DFT results

With DFT (PBEsol), we obtain for a neutral scandium vacancy defect (site 2 of 3) in Sc3BiO6 in R3, No. 146 (40-atom cell) an avg. 1NN radial relaxation around the defect (+ outward, − inward) of 0.214 angstrom and a largest displacement of a host atom of 0.408 angstrom.
Calculations on a neutral chlorine antisite on the phosphorus site (site 2 of 2) in Li8P2BrCl in P2/m, No. 10 (24-atom cell) with DFT (PBEsol) yield an avg. 1NN radial relaxation around the defect (+ outward, − inward) of 0.259 angstrom and a largest displacement of a host atom of 0.772 angstrom.
Calculations on a neutral copper vacancy defect in Cu2InAlO4 in R-3m, No. 166 (32-atom cell) with DFT (PBE) yield an avg. 1NN radial relaxation around the defect (+ outward, − inward) of 0.065 angstrom and a largest displacement of a host atom of 0.084 angstrom.
With r2SCAN meta-GGA, we obtain for a neutral germanium vacancy defect (next to 1 Ge and 3 Si) in Ge5Si3 in Pmm2, No. 25 (32-atom cell) an avg. 1NN radial relaxation around the defect (+ outward, − inward) of -0.177 angstrom and a largest displacement of a host atom of 0.311 angstrom.
With DFT (PBEsol), we obtain for a neutral Li-on-As antisite in LiMnAs in P4/nmm (24-atom cell) an avg. 1NN radial relaxation around the defect (+ outward, − inward) of 0.040 angstrom and a largest displacement of a host atom of 0.186 angstrom.
Calculations on a neutral copper antisite on the iron site in copper iron selenide in P-42m, No. 111 (32-atom cell) with DFT (PBEsol) yield an avg. 1NN radial relaxation around the defect (+ outward, − inward) of 0.046 angstrom and a largest displacement of a host atom of 0.047 angstrom.
Calculations on a neutral gallium antisite on the phosphorus site (site 2 of 3) in Ga2AsP in P3m1, No. 156 (36-atom cell) with DFT (PBEsol) yield an avg. 1NN radial relaxation around the defect (+ outward, − inward) of 0.045 angstrom and a largest displacement of a host atom of 0.056 angstrom.
With DFT (PBE), we obtain for a neutral niobium vacancy defect in niobium nitride in I41md, No. 109 (36-atom cell) an avg. 1NN radial relaxation around the defect (+ outward, − inward) of 0.113 angstrom and a largest displacement of a host atom of 0.118 angstrom.